Simulation summary

* monoclinic ZrO$_2$ in P2$_1$/c, $\mathrm{Nb_{Zr}}$ defect: DFT-HSE06 d$_{min}$(Nb–O), q = +1 1.92 Å, off-centre displacement of the Nb atom at charge +1 0.04 Å, d$_{min}$(Nb–O), q = 0 2.01 Å, off-centre displacement of the Nb atom at charge 0 0.03 Å, d$_{min}$(Nb–O), q = -1 2.11 Å, off-centre displacement of the Nb atom at charge -1 0.06 Å
* MgO in Fm-3m, $\mathrm{Nb_{Mg}}$ defect: DFT-HSE06 d$_{min}$(Nb–O), q = +3 1.99 Å, off-centre displacement of the Nb atom at charge +3 0.00 Å, d$_{min}$(Nb–O), q = +2 2.00 Å, off-centre displacement of the Nb atom at charge +2 0.00 Å, d$_{min}$(Nb–O), q = +1 2.11 Å, off-centre displacement of the Nb atom at charge +1 0.01 Å